| Formula | Symmetry | System | Method | Remark | Result | measured |
|---|---|---|---|---|---|---|
| Ca5MnP4 | Cm | (010)-oriented surface, 8.1 Å thick film | HSE12s | not the ground state | calculated band gap 0.47 eV | - |
| Cu2NiSnO4 | P2/m | - | r2SCAN+rVV10 | - | largest spin moment on one atom 1.658 μB | - |
| In4Hf3O12 | P1 | - | PBEsol | - | onset of strong absorption (10 per μm) 3.943 eV; reflectance at 589 nm 15.55 %; refractive index at 589 nm 2.302; extinction coefficient at 589 nm 0.000; refractive index at 193 nm 2.381; extinction coefficient at 193 nm 1.075 | - |
| Sc3RhGaAl2Sn2 | Amm2 | - | r2SCAN | - | volume 19.4 Å³ per atom | - |
| Cu4Zn4Al | I4/mmm | - | PBEsol | - | density of states within about 0.4 eV of the Fermi level 0.242 states/eV per atom | - |
| Cs2BiF6 | P-3m1 | (10-10) surface, 11.2 Å film | HSE06 | - | work function 5.34 eV | - |
| HfSe3 | P2_1/m | Ag dopant on a Se site (Ag_Se) (site 2 of 3), 1/24 substitution | r2SCAN+rVV10 | doubtful | substitution energy 0.53 eV | - |
| low cristobalite (SiO2) | - | (001)-oriented surface, 5.3 Å thick film | optB88-vdW | - | ionization energy 8.11 eV | SiO2 (amorphous): ionisation energy 9.4 eV |
| NiAlP | F-43m | (110)-oriented surface, 3.8 Å thick film | r2SCAN | - | surface energy 1.27 J/m² | - |
| ZrTiTa2N4 | Pmm2 | - | r2SCAN | - | lattice constant a 3.003 Å; lattice constant b 5.451 Å; lattice constant c 5.226 Å | - |
| NbVMoSi | Ama2 | - | PBEsol | - | bulk modulus 224 GPa | - |
| delta-phase Y4Zr3O12 | - | - | vdW-DF3-opt1 | - | hole mass (harmonic mean over directions) 1.098 m_e | - |
| BiAs3Se6 | P2_1/m | - | LDA | doubtful: it includes the strain energy of another functional's geometry | formation energy -0.16 eV per atom | - |
| VFeNiZn3 | I4/mmm | - | r2SCAN | doubtful | volume 12.8 Å³ per atom | - |
| InAlAsSb | Pmmn | (100)-oriented surface, 22.5 Å thick film | GAM | doubtful | density of states within about 0.2 eV of the Fermi level 0.385 states/eV per atom | - |
| Hf2In5 | - | thin (100)-oriented layer, ca. 10 Å thick, outermost indium exchanged for thallium | LDA | - | work function 4.04 eV | - |
| TaSnSSe3 | Pm | 2D form, 4 monolayers | optPBE-vdW | - | density of states within about 0.2 eV of the Fermi level 0.386 states/eV per atom | - |
| Sr3Ga2O6 | I4/mmm | (101) surface, 7.6 Å film | MS1 | - | electron affinity 3.05 eV | - |
| SrCu | P6_3/mmc | Pd dopant on a Cu site (Pd_Cu) (site 2 of 2), 1/16 substitution | r2SCAN+rVV10 | - | density of states within about 0.4 eV of the Fermi level 0.549 states/eV per atom | - |
| RuRh2Ga3 | P4/mmm | neutral Ru-on-Rh antisite defect (Ru_Rh), 24 atoms/cell | r2SCAN | - | mean outward shift of the defect site's first shell of neighbours -0.008 Å; largest shift of a host atom 0.036 Å | - |
| La2Zn6Ge3 | P-62m | (10-10)-oriented surface, 6.6 Å thick film | PBEsol | doubtful | density of states within about 0.2 eV of the Fermi level 0.398 states/eV per atom | - |
| In5AlP4As2 | Pm | Ge substituting for P (site 3 of 4), 1 in 16 | r2SCAN | - | lattice constant a 5.940 Å; lattice constant b 4.166 Å; lattice constant c 12.49 Å; mean distance from the doped site to its 4 nearest neighbours 2.578 Å; change in volume per atom 0.475 % | - |
| ordered CdSe0.25Te0.75 | P-4m2 | neutral missing Te atom (v_Te) (site 2 of 2), 32 atoms/cell | HSE06 | - | calculated widest gap near the Fermi level 1.495 eV; calculated gap between filled and empty levels 1.495 eV | - |
| NbV2Ga2 | P4/mbm | neutral missing Ga atom (Va_Ga), 30-atom cell, chemical potentials of the pure elements | HSE06 | doubtful: it includes the strain energy of another functional's geometry | formation energy 3.51 eV | - |
| CdSnSb2 | I-42d | - | LDA | - | volume 33.2 Å³ per atom | - |
| Sc5Zn4Al | P4/mmm | (101) surface, 6.5 Å film | r2SCAN | - | surface energy 1.63 J/m² | - |
| Fe5Si | Cmmm | (010)-oriented surface, 11.8 Å thick film | HSEsol | doubtful | work function 5.02 eV | - |
| Cs2TeCl4Br2 | I4/mmm | neutral Br-on-Cl antisite defect (Br_Cl), 36-atom cell, chemical potentials of the pure elements | MACE-MPA-0+D3(BJ) (machine-learned potential) | - | formation energy 0.25 eV | - |
| Ru2Ni | Cmcm | Au dopant on a Ni site (Au_Ni), 1/12 substitution | SevenNet-l3i5 (machine-learned potential) | - | substitution energy 0.99 eV | - |
| NbS | P3m1 | - | PBEsol | - | density of states within about 0.4 eV of the Fermi level 0.574 states/eV per atom | - |
| Nb4IrPd3Si4 | Pm | Ge dopant on a Si site (Ge_Si) (site 4 of 4), 1/8 substitution | PBEsol | - | density of states within about 0.4 eV of the Fermi level 0.540 states/eV per atom | - |
| Pt7Cu | Fm-3m | In dopant on a Cu site (In_Cu), 1/4 substitution | MACE-MPA-0 (machine-learned potential) | - | substitution energy -0.89 eV | - |